Simulation summary

- ordered Mg0.5Cd0.5S (space group No. 156), manganese dopant on a cadmium site (site 2 of 3), sublattice concentration 1/9: DD-r2SCANH calculated widest gap near the Fermi level 3.511 eV, calculated gap between filled and empty levels 3.511 eV, net spin moment of the cell 5 μB, largest spin moment on one atom 4.499 μB
- (110) Sc3Zn2Ga surface (space group No. 123), slab thickness = 9.3 Å: LDA density of states within about 0.2 eV of the Fermi level 1.132 states/eV per atom
- (001) IrAl2 surface (space group No. 63), slab thickness = 23.1 Å: PBEsol density of states within about 0.2 eV of the Fermi level 0.274 states/eV per atom
- Tl2ZrBr6 (space group No. 12): TM hole mass (harmonic mean over directions) 1.573 m_e
- Co5GeSi4 (space group P4/m), (110) surface, 18.1 Å film: HSE06 density of states within about 0.2 eV of the Fermi level 0.184 states/eV per atom
- TiV3C2Ge2 (space group No. 156), neutral vacancy on the vanadium sublattice (site 3 of 3), relative to the pure elements, supercell of 32 atoms: r2SCAN+D3(BJ)-ATM defect formation energy 3.4 eV
- SrY3In2 (space group No. 26): BLYP density of states within about 0.4 eV of the Fermi level 0.903 states/eV per atom
- MoVS4 (space group No. 12), ultrathin sheet, 1L: r2SCAN+D3(BJ) mean distance to the nearest neighbour 2.358 Å, height between the outermost atoms 3.028 Å, lattice constant a 3.172 Å, lattice constant b 5.515 Å